Simulation summary

DFT (r2SCAN) predicts that epsilon-HfH2 [No. 139] has a hafnium electric field gradient (V_zz) of -3.29 ×10²¹ V/m², a Hf quadrupolar asymmetry parameter η_Q of 0.00, a magnitude of the Hf quadrupole coupling constant of 268 MHz, a highest pure quadrupole resonance frequency of hafnium of 57.5 MHz and a hydrogen electric field gradient (V_zz) of 0.00 ×10²¹ V/m².
r2SCAN+rVV10 predicts that Ca2LaYSe4 [No. 10] has a lanthanum electric field gradient (V_zz) of -0.97 ×10²¹ V/m², a La quadrupolar asymmetry parameter η_Q of 0.46, a magnitude of the La quadrupole coupling constant of 4.82 MHz, a highest pure quadrupole resonance frequency of lanthanum of 1.01 MHz, an yttrium electric field gradient (V_zz) of -0.73 ×10²¹ V/m² and an Y quadrupolar asymmetry parameter η_Q of 0.07.
r2SCAN+rVV10 gives WO2F2 [No. 9] a tungsten electric field gradient (V_zz) of 11.4 ×10²¹ V/m² and a W quadrupolar asymmetry parameter η_Q of 0.18.
r2SCAN+rVV10 gives K5AgO2Cl2 [No. 65] a chlorine electric field gradient (V_zz) of -1.01 ×10²¹ V/m², a Cl quadrupolar asymmetry parameter η_Q of 0.42, a magnitude of the Cl quadrupole coupling constant of 1.99 MHz and a highest pure quadrupole resonance frequency of chlorine of 1.02 MHz.